Computed values

Crystal & System & Theory & Isotropic ¹⁷O HFCC [MHz] & ¹⁷O axial hyperfine parameter b with A∥ = a + 2b [MHz] & ¹⁷O C_Q [MHz] & Spin density integrated over the atom's Voronoi cell [electrons] \\
\hline
α-quartz SiO2 & B-for-Si substitution adjacent to a P-for-Si substitution (BSi–PSi), charge +1, spin 1/2, about C1 symmetry, nucleus: O with 1 B at 1.39 Å and 1 Si at 1.61 Å, 2.45 Å from the atom with the most spin & DD-PBE0 on HSE06 geometries & 1.16 & -3.17 & -6.63 & 0.014 \\